First-principles data

compound; system; method; remark; result
chlorine-covered silicon (001)-2×1 surface containing rebonded SB steps; reaction SiH2(g) + Cl* → SiH2Cl* (insertion in a surface bond) at a surface Si atom that is rebonded to a step, 4.73 nm² simulation cell; transition-state theory on rev-vdW-DF2//r2SCAN+rVV10; "not checked against measurements; a higher saddle may lie on the way; a structure isn't fully relaxed"; "log10 of the rate of crossing the barrier in s⁻¹ (from the gas at 1 Torr, per free site, 600 °C) 4.7; log10 of the rate of crossing the barrier in s⁻¹ (from the gas at 1 Torr, per free site, 800 °C) 4.3; log10 of the rate of crossing the barrier in s⁻¹ (from the gas at 1 Torr, per free site, 1000 °C) 4.0"
α-cristobalite SiO2(101) with 4.9 single silanols per nm²; etch step (*O)3SiH + HCl(g) → (*O)2SiHCl + *OH (HCl breaking the Si-O back bond), 1.63 nm² cell; transition-state theory on RPBE//r2SCAN+rVV10; r2SCAN+rVV10 missed its lab check on barriers; "log10 of the rate of crossing the barrier in s⁻¹ (from the gas at 1 Torr, per free site, 25 °C) -22.0; log10 of the rate of crossing the barrier in s⁻¹ (from the gas at 1 Torr, per free site, 250 °C) -11.6; log10 of the rate of crossing the barrier in s⁻¹ (from the gas at 1 Torr, per free site, 600 °C) -5.9; log10 of the rate constant of crossing the barrier in s⁻¹ (from the adsorbed state, 25 °C) -14.4"